Q: What does DFT (PBE) give for tantalum niobium chromium phosphide (Ta2NbCrP4) (Pmn21, #31) (superlattice with a 2 + 2 repeat)?
A: The average distance from Cr to its 6 nearest neighbors is 2.434 Å.